First-principles data

Compound	System	Theory	Remark	Result
Sb-doped InGaZnO$_{4}$ (R3m, 25% of In sites substituted, 3.1×10²¹ cm⁻³)	Ga and Zn on separate crystal planes, periodically arranged neutral dopants, cell fixed to the undoped r2SCAN one, spin-orbit interaction omitted	r²SCAN	not checked against measurements	dopant-induced VB edge shift (host-core reference) -0.004 eV; spectral weight retained by the valence band edge 99 %; antimony character of the valence band edge 0.1 %
Ge-doped Si (Fd-3m, 3.9×10²⁰ cm⁻³, 0.781 at.% substitutional Ge)	periodic charge-neutral doping, pristine r2SCAN lattice constants, SOC not included	LAK on r²SCAN geometries	not checked against measurements	dopant-induced VB edge shift (host-core reference) 0.005 eV; spectral weight retained by the valence band edge 100 %; germanium character of the valence band edge 1.3 %; change in CBM energy due to doping, with the host atom cores as reference 0.002 eV; Bloch spectral weight of the CB edge 100 %; proportion of the CBM wavefunction residing on Ge 0.9 %
4H-SiC (P63mc) doped with 7.6×10²⁰ cm⁻³ Sn (1.56% of the C sublattice)	periodically repeated neutral dopants, h site coordinated by 4 Si, r2SCAN lattice constants of the pristine host, site symmetry 3m, no SOC	r²SCAN	not checked against measurements; another form is close in energy, and other methods may prefer it	dopant-induced VB edge shift (host-core reference) -0.142 eV; spectral weight retained by the valence band edge 80 %; tin character of the valence band edge 1.7 %; change in CBM energy due to doping, with the host atom cores as reference -0.036 eV; Bloch spectral weight of the CB edge 93 %; proportion of the CBM wavefunction residing on Sn 2.4 %
Si-doped InGaZnO$_{4}$ (R3m, 25% of Ga sites substituted, 3.1×10²¹ cm⁻³)	Ga and Zn on separate crystal planes, periodically arranged neutral dopants, cell fixed to the undoped r2SCAN one, spin-orbit interaction omitted	r²SCAN	not checked against measurements	dopant-induced VB edge shift (host-core reference) -0.131 eV; spectral weight retained by the valence band edge 95 %; silicon character of the valence band edge 0.1 %; change in CBM energy due to doping, with the host atom cores as reference -0.128 eV; Bloch spectral weight of the CB edge 98 %; proportion of the CBM wavefunction residing on Si 3.2 %